1. the transition state of the gas-phase ligand exchange TiBr4 + TiCl4 → TiBr3Cl + TiBrCl3, singlet path, step 1 of 2: ωB97X-D3(BJ) Ti–Br distance (bond broken in the reaction) 2.36 Å, Mayer bond index of the Ti-Br bond that the reaction cleaves 1.01, Ti–Cl distance (bond broken in the reaction) 2.22 Å, Mayer bond index of the Ti-Cl bond that the reaction cleaves 0.98, Ti–Cl distance (bond formed in the reaction) 2.99 Å, Ti-Cl MBO (bond formed on reaction) 0.19